First-principles data

Crystal & Case & Functional & Remark & Impurity segregation energy from substitutional solution in bulk molybdenum, energetically most favourable site (negative if bound) [eV] \\
\hline
bcc Mo Σ3 (111)[1-10] symmetric tilt grain boundary containing Ta solute & 1 solute atom per 0.69 nm² & DFT (PBEsol) & the same calculation in r2SCAN missed its lab check & 0.03 \\